Simulation summary

- SrAg2GaSi [I4mm]: DFT-PBEsol D(E) averaged from about 0.2 eV below to about 0.2 eV above EF 0.382 states/eV per atom, Hill shear modulus 33.94 GPa, Young's modulus (Voigt–Reuss–Hill average) 88.34 GPa, elastic constant C11 130.5 GPa, elastic constant C12 24.69 GPa, elastic constant C13 60.46 GPa
- Ti5Rh4Pt [P4/mmm], (110) surface, 4.1 Å film: DFT (LDA) D(E) averaged from about 0.2 eV below to about 0.2 eV above EF 1.092 states/eV per atom
- TiNb2Mn3(110) slab [P4/mmm, No. 123], 8.5 Å film: mBEEF (remark: doubtful) D(E) averaged from about 0.2 eV below to about 0.2 eV above EF 0.698 states/eV per atom, near-EF spin polarization -39.98 %, maximum atom-resolved spin moment 2.911 Bohr magnetons
- BaCu2Al(10-10) slab [R-3m, No. 166], 6.2 Å film: DFT-PBEsol D(E) averaged from about 0.2 eV below to about 0.2 eV above EF 0.590 states/eV per atom
- Fe5Pt3Pd2 [P4/mmm, No. 123]: MGGAC D(E) averaged from about 0.2 eV below to about 0.2 eV above EF 0.576 states/eV per atom, near-EF spin polarization -55.60 %, maximum atom-resolved spin moment 3.229 Bohr magnetons
- UCu2Ge2(100) slab [I4/mmm, No. 139], 7.9 Å film: DFT (r2SCAN) D(E) averaged from about 0.2 eV below to about 0.2 eV above EF 0.613 states/eV per atom, near-EF spin polarization 37.45 %, maximum atom-resolved spin moment 2.779 Bohr magnetons
- TiIrAu(100) slab [C2/m, No. 12], 17.4 Å film: GAM D(E) averaged from about 0.2 eV below to about 0.2 eV above EF 0.870 states/eV per atom
- NbRh2Al3 [P4/mmm, No. 123]: hybrid DFT (HSE06) D(E) averaged from about 0.2 eV below to about 0.2 eV above EF 0.296 states/eV per atom
- NbCu2(10-10) slab [P63/mmc, No. 194], 4.2 Å film: DFT (r2SCAN) D(E) averaged from about 0.2 eV below to about 0.2 eV above EF 0.622 states/eV per atom
- trinickel phosphide (Ni3P) [Cmcm, No. 63], (001) face, 16.4 Å film: HISS D(E) averaged from about 0.2 eV below to about 0.2 eV above EF 0.323 states/eV per atom
- Mg3PdGa2Al3(10-10) slab [P-62m, No. 189], 17.8 Å film: HLE17 D(E) averaged from about 0.2 eV below to about 0.2 eV above EF 0.387 states/eV per atom
- Ti5In2Sn(100) slab [I4/mmm, No. 139], 6.2 Å film: hybrid DFT (HSE06) D(E) averaged from about 0.2 eV below to about 0.2 eV above EF 0.821 states/eV per atom